DFT results

Q: What does r²SCAN+rVV10 give for a neutral Si atom on Ga's site in clean GaAs(110) surface under −3.0% in-plane strain (1.27 nm² cell)?
A: The mean length of the Si atom's bonds to the host (in the top atomic layer) is 2.36 Å, the mean length of the Si atom's bonds to the host (in the second atomic layer) is 2.37 Å, the mean length of the Si atom's bonds to the host (in the third atomic layer) is 2.36 Å, the mean length of the Si atom's bonds to the host (in the fourth atomic layer) is 2.36 Å and the mean length of the Si atom's bonds to the host (in the sixth atomic layer) is 2.38 Å.